{"formula": "KSb3S6", "sg": "C2/c", "xc": "r2SCAN meta-GGA", "net magnetic moment μ [μB/atom]": 0.00}